{"compound": "monoclinic HfO2(001) after fluorination, with 7.6 F atoms/nm² in bridge sites", "system": "surface Hf atom (bonded to 4 O and 2 F, and to P of the adsorbate; 1.0 Å below the adsorbate-free surface's top heavy atom) beside intact adsorbed PH3, adsorption density 0.95 nm⁻²", "method": "PBEsol ΔSCF on r2SCAN+rVV10 geometries", "remark": "its lab check passed, but had no case like this; one of several forms of this termination; the surface is metastable, as it has a lower form; less sure for a transition metal in a compound", "core-level Hf 4f7/2 binding-energy shift (relative to the substrate's own line) [eV]": 0.03}